Computed values

According to transition-state theory on HSE06-D3(BJ)//r2SCAN+rVV10 with a ωB97M-V cluster correction, the etch step (*O)3SiF + Cl(g) → (*O)2SiClF + *O• (Cl• breaking the Si-O back bond, from the Si side) on amorphous SiO2 with 4.1 F per nm² (at a site where one Si atom starts bonded to F at 1.56, O at 1.61, O at 1.62, O at 1.63 Å, 1.45 nm² cell) (remark: r2SCAN+rVV10 missed its lab check on barriers; one patch of a glass that a learned potential made; one site of one small amorphous model; semilocal DFT tends to lower or remove radicals' barriers; the surface is metastable, as it has a lower form; without the halogen atom's spin-orbit coupling) has a log10 of the rate of crossing the barrier in s⁻¹ (from the gas at 1 Torr, per free site, 25 °C) of -15.1, a log10 of the rate of crossing the barrier in s⁻¹ (from the gas at 1 Torr, per free site, 250 °C) of -7.0 and a log10 of the rate of crossing the barrier in s⁻¹ (from the gas at 1 Torr, per free site, 600 °C) of -2.6.